formula & system & method & remark & ²H quadrupole coupling constant C_Q [MHz] & asymmetry parameter η of the electric field gradient tensor \\
\hline
a-Ga-Zn-O (cation ratio Ga:Zn = 1:1) & H atom (neighbours Ga at 1.60 Å (which has 4 O), Zn at 1.84 Å (3 O); nearest O at 2.80 and 2.81 Å) at an O vacancy holding one H (charge +1; as H on metal; the missing O was bonded to 2 Ga and 1 Zn; nearest metals Ga at 1.8 Å, Zn at 2.0 Å, Ga at 3.1 Å, Ga at 3.5 Å and Zn at 3.6 Å) & r2SCAN & such values missed their lab check, which had only other elements; a learned potential made the glass & 0.087 & 0.10 \\
a-InGaZnO4 cooled at a rate of 270 × 10¹² K/s & H atom (neighbours Ga at 1.51 Å (which has 3 O); nearest O at 2.24 and 2.64 Å) at an O vacancy with one H 4.0 Å away (charge -1; as H on metal; the missing O was bonded to 2 In and 1 Ga; the metals nearest to the vacant site are Zn at 1.7 Å, In at 2.0 Å, In at 2.5 Å, Zn at 3.0 Å and Ga at 3.5 Å) & r2SCAN & such values missed their lab check, which had only other elements; a learned potential made the glass; it may ionize in a larger cell; metals trap two of the electrons, and in HSE06 such forms are almost never as stable as charge +1 & 0.096 & 0.05 \\
amorphous multicomponent oxide with In, Ga and Zn cations in a mole ratio of 1:2:1 & H atom (of a hydroxyl; nearest O at 0.972 and 2.23 Å; its O has Ga at 1.88 Å (which has 4 O), Ga at 2.04 Å (3 O)) at interstitial H (charge -1; as a hydroxyl; nearest metals Ga at 2.4 Å, Ga at 2.5 Å, In at 3.1 Å, Ga at 3.3 Å and Ga at 3.3 Å) & LAK on r²SCAN geometries & such values missed their lab check, which had only other elements; a learned potential made the glass; metals trap two of the electrons, and in HSE06 such forms are almost never as stable as charge +1; includes a lasting rearrangement of the glass & 0.282 & 0.04 \\
amorphous multicomponent oxide with In, Ga and Zn cations in a mole ratio of 3:2:1 & H atom (neighbours Ga at 1.62 Å (which has 4 O), In at 2.40 Å (5 O); nearest O at 2.51 and 2.51 Å) at an O vacancy holding one H (charge +1; as H on metal; the missing O was bonded to 2 In, 1 Ga and 1 Zn; nearest metals Ga at 1.8 Å, Zn at 2.1 Å, In at 2.2 Å, In at 2.5 Å and In at 3.4 Å) & HSE06 on r²SCAN geometries & such values missed their lab check, which had only other elements; a learned potential made the glass & 0.067 & 0.09 \\
amorphous In-Zn oxide (In:Zn = 2:1) & H atom (of a hydroxyl; nearest O at 0.970 and 2.41 Å; its O has In at 2.21 Å (which has 6 O), In at 2.30 Å (5 O), In at 2.37 Å (6 O)) at interstitial H (charge +1; as a hydroxyl; nearest metals In at 2.6 Å, In at 2.6 Å, In at 2.9 Å, In at 3.4 Å and In at 3.5 Å) & HSE06 on r²SCAN geometries & such values missed their lab check, which had only other elements; a learned potential made the glass & 0.293 & 0.06 \\
a-In-Ga-O (cation ratio In:Ga = 1:1) & H atom (neighbours In at 1.80 Å (which has 4 O); nearest O at 2.64 and 2.75 Å) at an O vacancy with one H 2.6 Å away (charge -1; as H on metal; the missing O was bonded to 2 In and 1 Ga; the metals nearest to the vacant site are Ga at 1.6 Å, In at 1.9 Å, In at 2.0 Å, Ga at 3.6 Å and In at 3.7 Å) & LAK on r²SCAN geometries & such values missed their lab check, which had only other elements; a learned potential made the glass; metals trap two of the electrons, and in HSE06 such forms are almost never as stable as charge +1 & 0.049 & 0.02 \\
a-In-Zn-O (cation ratio In:Zn = 1:1) & H atom (neighbours In at 1.82 Å (which has 5 O), Zn at 2.10 Å (4 O); nearest O at 2.61 and 2.80 Å) at an O vacancy holding one H (charge -1; as H on metal; the missing O was bonded to 1 In and 3 Zn; nearest metals Zn at 2.2 Å, Zn at 2.2 Å, Zn at 2.2 Å, In at 2.3 Å and Zn at 2.7 Å) & r2SCAN & such values missed their lab check, which had only other elements; a learned potential made the glass; it may ionize in a larger cell; metals trap two of the electrons, and in HSE06 such forms are almost never as stable as charge +1 & 0.048 & 0.13 \\
a-Ga-Zn-O (cation ratio Ga:Zn = 2:1) & H atom (of a hydroxyl; nearest O at 0.968 and 2.49 Å; its O has Ga at 1.89 Å (which has 4 O), Zn at 2.07 Å (4 O)) at interstitial H (charge -1; as a hydroxyl; nearest metals Ga at 2.4 Å, Zn at 2.6 Å, Zn at 2.7 Å, Zn at 3.1 Å and Ga at 3.2 Å) & r2SCAN & such values missed their lab check, which had only other elements; a learned potential made the glass; metals trap two of the electrons & 0.294 & 0.04 \\
amorphous multicomponent oxide with In, Ga and Zn cations in a mole ratio of 2:3:1 & H atom (neighbours Ga at 1.60 Å (which has 4 O), In at 2.31 Å (5 O); nearest O at 2.58 and 2.63 Å) at an O vacancy holding one H (charge +1; as H on metal; the missing O was bonded to 2 In and 2 Ga; nearest metals Ga at 1.9 Å, Ga at 2.4 Å, In at 2.4 Å, In at 2.8 Å and In at 3.4 Å) & HSE06 on r²SCAN geometries & such values missed their lab check, which had only other elements; a learned potential made the glass & 0.067 & 0.17 \\
amorphous multicomponent oxide with In, Ga and Zn cations in a mole ratio of 1:3:6 & H atom (neighbours Zn at 1.63 Å (which has 3 O), Zn at 1.72 Å (3 O); nearest O at 2.50 and 2.62 Å) at interstitial H (charge -1; as H on metal; nearest metals Zn at 1.6 Å, Zn at 1.7 Å, Zn at 2.8 Å, Zn at 2.8 Å and Ga at 2.9 Å) & LAK on r²SCAN geometries & such values missed their lab check, which had only other elements; a learned potential made the glass; usually not the lowest form at this charge; includes a lasting rearrangement of the glass & 0.057 & 0.58 \\
amorphous In2O3 & H atom (of a hydroxyl; nearest O at 0.986 and 1.88 Å; its O has In at 2.23 Å (which has 6 O), In at 2.38 Å (5 O), In at 2.59 Å (5 O)) at interstitial H (charge -1; as a hydroxyl; nearest metals In at 2.5 Å, In at 2.6 Å, In at 2.8 Å, In at 2.9 Å and In at 3.0 Å) & HSE06 on r²SCAN geometries & such values missed their lab check, which had only other elements; a learned potential made the glass; it may ionize in a larger cell; metals trap two of the electrons, and in HSE06 such forms are almost never as stable as charge +1; includes a lasting rearrangement of the glass & 0.234 & 0.07 \\
amorphous In-Ga oxide (In:Ga = 3:1) & H atom (neighbours In at 2.10 Å (which has 4 O), In at 2.16 Å (5 O), In at 2.26 Å (5 O); nearest O at 2.72 and 2.91 Å) at an O vacancy holding two H (charge +2; as one H on metal and a hydroxyl; the missing O was bonded to 4 In; nearest metals In at 2.2 Å, In at 2.2 Å, In at 2.2 Å, In at 2.7 Å and In at 3.8 Å) & r2SCAN & such values missed their lab check, which had only other elements; a learned potential made the glass & -0.021 & 0.86 \\
a-In-Zn-O (cation ratio In:Zn = 1:2) & H atom (neighbours Zn at 1.62 Å (which has 3 O), Zn at 1.63 Å (3 O); nearest O at 2.63 and 2.84 Å) at an O vacancy holding one H (charge -1; as H on metal; the missing O was bonded to 3 Zn; nearest metals Zn at 1.7 Å, Zn at 1.7 Å, Zn at 2.8 Å, Zn at 3.1 Å and In at 3.1 Å) & r2SCAN & such values missed their lab check, which had only other elements; a learned potential made the glass; it may ionize in a larger cell; metals trap two of the electrons, and in HSE06 such forms are almost never as stable as charge +1; includes a lasting rearrangement of the glass & 0.058 & 0.82 \\
a-In-Zn-O (cation ratio In:Zn = 5:1) & H atom (neighbours In at 1.74 Å (which has 5 O), In at 1.83 Å (5 O); nearest O at 2.52 and 2.60 Å) at interstitial H (charge -1; as H on metal; nearest metals In at 1.7 Å, In at 1.8 Å, In at 2.7 Å, Zn at 3.4 Å and Zn at 3.6 Å) & LAK on r²SCAN geometries & such values missed their lab check, which had only other elements; a learned potential made the glass; usually not the lowest form at this charge & 0.102 & 0.17 \\
amorphous Ga-Zn oxide (Ga:Zn = 1:5) & H atom (neighbours Zn at 1.67 Å (which has 3 O), Zn at 1.75 Å (3 O); nearest O at 2.67 and 2.69 Å) at an O vacancy holding one H (charge +1; as H on metal; the missing O was bonded to 5 Zn; nearest metals Zn at 2.1 Å, Zn at 2.1 Å, Zn at 2.4 Å, Zn at 2.4 Å and Zn at 2.8 Å) & LAK on r²SCAN geometries & such values missed their lab check, which had only other elements; a learned potential made the glass & -0.037 & 0.79 \\
a-In-Ga-O (cation ratio In:Ga = 2:1) & H atom (neighbours Ga at 1.55 Å (which has 3 O); nearest O at 2.70 and 2.78 Å) at an O vacancy holding one H (charge +1; as H on metal; the missing O was bonded to 2 In and 2 Ga; nearest metals Ga at 1.8 Å, Ga at 2.6 Å, In at 2.7 Å, Ga at 3.5 Å and Ga at 3.5 Å) & LAK on r²SCAN geometries & such values missed their lab check, which had only other elements; a learned potential made the glass; includes a lasting rearrangement of the glass & 0.083 & 0.06 \\
amorphous multicomponent oxide with In, Ga and Zn cations in a mole ratio of 3:1:2 & H atom (neighbours Zn at 1.67 Å (which has 3 O), In at 1.87 Å (5 O); nearest O at 2.31 and 2.60 Å) at an O vacancy with one H 4.0 Å away (charge -1; as H on metal; the missing O was bonded to 2 In and 2 Zn; the metals nearest to the vacant site are In at 1.3 Å, In at 1.7 Å, In at 2.8 Å, Zn at 3.8 Å and Ga at 3.8 Å) & LAK on r²SCAN geometries & such values missed their lab check, which had only other elements; a learned potential made the glass; metals trap two of the electrons, and in HSE06 such forms are almost never as stable as charge +1 & 0.077 & 0.16 \\
a-Ga-Zn-O (cation ratio Ga:Zn = 1:2) & H atom (neighbours Ga at 1.63 Å (which has 4 O), Zn at 1.76 Å (3 O); nearest O at 2.46 and 2.52 Å) at an O vacancy with one H 3.9 Å away (charge -1; as H on metal; the missing O was bonded to 1 Ga and 3 Zn; the metals nearest to the vacant site are Zn at 1.5 Å, Zn at 1.6 Å, Zn at 1.8 Å, Zn at 2.0 Å and Zn at 3.3 Å) & LAK on r²SCAN geometries & such values missed their lab check, which had only other elements; a learned potential made the glass; metals trap two of the electrons, and in HSE06 such forms are almost never as stable as charge +1 & 0.092 & 0.05 \\
amorphous multicomponent oxide with In, Ga and Zn cations in a mole ratio of 1:4:1 & H atom (of a hydroxyl; nearest O at 0.973 and 2.01 Å; its O has Ga at 1.87 Å (which has 4 O), In at 2.24 Å (6 O), Zn at 2.49 Å (4 O)) at interstitial H (charge +1; as a hydroxyl; nearest metals Ga at 2.3 Å, Ga at 2.6 Å, In at 2.7 Å, Zn at 3.0 Å and Ga at 3.2 Å) & LAK on r²SCAN geometries & such values missed their lab check, which had only other elements; a learned potential made the glass & 0.270 & 0.08 \\